Calculated properties

The (010) surface plane of GaAl3BAs5 [Imm2] (7.7 Å film) was studied in HSE, where its nearest-neighbor distance averaged over all atoms equals 2.328 Å, its extent of the slab's atomic coordinates along the surface normal equals 6.898 Å and its minimum nearest-neighbour distance equals 2.039 Å.